Formula, Space group, Case, Method, Remark, Result
CH₃NCH₂ on the (111) surface of platinum, -, -, r2SCAN+rVV10//rev-vdW-DF2, the same calculation in rev-vdW-DF2 missed its lab check on binding energies, harmonic free energy of adsorption at 10 Pa (200 °C) -0.58 eV; harmonic free energy of adsorption at 10 Pa (300 °C) -0.29 eV; harmonic free energy of adsorption at 10 Pa (400 °C) -0.01 eV
4H-SiC, P6₃mc, "point defect Moᵢ, 4H polytype, charge +1, spin 1/2, about C3v symmetry, nucleus: Si with 4 C at 1.88 to 1.89 Å, 3.67 Å from the atom with the most spin, mean of 3 alike", r2SCAN on HSE06 geometries, the isotropic part lacks core polarization, isotropic ²⁹Si hyperfine coupling a -11.0 MHz; axial ²⁹Si hyperfine coupling b (A∥ = a + 2b) -1.22 MHz
"H interstitial near the polar-face interfaces of SiO₂ on 4H-SiC, model 3", -, "5.0 Å past interface 1 into amorphous SiO₂ on the 4H-SiC(0001) Si face, bonds to 1 O when charged +1, to 1 Si when charged -1", TASK, one site in one model; the same calculation in HSE06 missed its lab check, effective correlation energy U (charge 0) -0.68 eV
surface dissociation step SiH₂F* + * → SiHF* + H* on Co/Si-terminated CoSi₂(110), -, -, rev-vdW-DF2, not checked against measurements, reaction energy (each species adsorbed separately) 0.09 eV
"In-Ga-Zn oxide (amorphous, 1:2:1 metal atomic ratio)", -, "O atom (bonded to 2 Ga and 1 Zn; 3.32 Å from the defect) at interstitial H (charge -1; as H on metal; nearest metals Ga at 1.6 Å, Ga at 2.7 Å, Ga at 2.9 Å, Zn at 3.2 Å and Zn at 3.4 Å)", DFT-r2SCAN, such values missed their lab check; a learned potential made the glass; usually not the lowest form at this charge, quadrupole coupling C_Q of ¹⁷O 5.30 MHz; field-gradient asymmetry η 0.20
free-standing wurtzite (P6_3mc) ZnO(101̄0) slab with 6 cation layers, -, "2 × 1 lateral supercell, no passivation, N_O ×2 and V_O ×1 per 34 Å² cell, dopants in the second cation plane", r2SCAN on r2SCAN+rVV10 geometries, "the same calculation in r2SCAN+rVV10 missed its lab check; unsure, as the film's gap is nearly or fully closed in r2SCAN+rVV10 with the dopants in the middle", segregation energy from the film's middle (negative if favorable) -0.229 eV per N
reaction 5 MoOCl4(g) + 4 Si2Cl6(g) + 17 H2(g) → Mo5Si3(s) + 5 SiCl4(g) + 24 HCl(g) + 5 H2O(g), -, -, ωB97M-V with measured sublimation enthalpies and rev-vdW-DF2's formation energy of the solid, this method missed its lab check, reaction enthalpy at 298 K -7.23 eV
zinc-blende ZnSe, F-43m, "vacancy of Se next to a vacancy of Zn, in its lowest form at each charge", DFT-HSE06, not checked against measurements, change in formation energy at a hydrostatic volume change of -1.5% (charge 0) 10 meV; change in formation energy at a hydrostatic volume change of +1.5% (charge 0) -27 meV; change in formation energy at -2% biaxial strain in the (001) plane in the most favourable orientation (charge 0) -21 meV; change in formation energy at +2% biaxial strain in the (001) plane in the most favourable orientation (charge 0) -58 meV; change in formation energy at -1% strain under uniaxial stress along [110] in the most favourable orientation (charge 0) -7 meV; change in formation energy at +1% strain under uniaxial stress along [110] in the most favourable orientation (charge 0) -18 meV
Ru(acac)2(CO)2 adsorbed on Ru(10-15) precovered with 5.9 O per nm², -, "1.69 nm² cell, acac: acetylacetonate", rev-vdW-DF2, "the layer rearranges into a higher form than its reference, and a lower one may exist; the search may have missed a lower arrangement of the layer", longest Ru-C bond length within the adsorbate 1.99 Å
"layered hexagonal phase of AlN containing gallium at 16.7% and lutetium at 16.7% of the cation sites, constrained to stay flat", -, "stress-free, Al₃₂Ga₈Lu₈N₄₈ SQS supercell, one configuration", HSE06 on r2SCAN+rVV10 geometries, not checked against measurements, highest filled level relative to the wurtzite phase's (aligned at the anions) 1.09 eV; lowest empty level relative to the wurtzite phase's (aligned at the anions) 0.09 eV
α-cristobalite SiO2(101) with 4.9 single silanols per nm², -, "band of the torsion of OH2 bonded to La (mixed with the rock of OH2 bonded to La; one mode per cell) at the reacting site after the step La-O-H* + Hf(NMe2)4 → La-O-Hf(NMe2)3* + HNMe2 (earlier: LaCp3 binds at O-H and loses Cp as CpH, then H2O replaces the grafted group's Cp with OH, releasing CpH (twice)), 1.6 nm² cell", r2SCAN+rVV10, "other bonds also changed, which the equation doesn't show; the product may have lower forms", share of the named motion in the band 45 %
intermetallic NbAl₃, I4/mmm, "vacancy-mediated sodium diffusion, replacing aluminum, with an aluminum-site vacancy as its partner", optB86b-vdW on r2SCAN geometries, not checked against measurements, solute-vacancy binding energy (positive if they attract) -0.09 eV
α-Al₂O₃, -, "Ga_Al-La_Al associate, net charge -2 e", DFT-r2SCAN, -, Bader charge of Al (one atom 4.1 Å from the defect's centre) 2.52 e; Bader charge of O (one atom 4.1 Å from the defect's centre) -1.64 e
the gas-phase addition WOF4 + HCOOH → W(HCOO)(OH)F4, -, -, ωB97X-D3(BJ), -, Hirshfeld charge on the W in the first reactant 1.01 e; H-O distance (reacting bond in the second reactant) 0.97 Å; H-O Mayer bond order (reacting bond in the second reactant) 0.95
a-GaZnO (Ga:Zn = 2:1), -, "O atom (bonded to 2 Ga and 1 Zn; 2.87 Å from the defect) at an O vacancy with one H 2.5 Å away (charge -1; as H on metal; the missing O was bonded to 2 Ga and 2 Zn; the metals nearest to the vacant site are Zn at 1.6 Å, Ga at 2.1 Å, Ga at 2.2 Å, Zn at 2.4 Å and Ga at 3.6 Å)", HSE06 on r2SCAN geometries, such values missed their lab check; a learned potential made the glass; metals trap two of the electrons, quadrupole coupling C_Q of ¹⁷O 4.25 MHz
gas-phase dissociation Sc(NMe2)2(OH) → Sc(NMe2)(OH) + NMe2, -, -, ωB97M-V//ωB97X-D3(BJ), not checked against measurements, bond dissociation energy at 0 K 3.73 eV